Calculated properties

formula	space group	method	G [GPa]	Young's modulus [GPa]
ZnLa$_{2}$BaS$_{5}$	I4/mcm	r²SCAN+rVV10	37	93
ZrAsSe	C2/m	r²SCAN+rVV10	73	179
Na2ReO3	C2/m	r²SCAN	55	138
SnThPo	P4/nmm	r²SCAN	39	98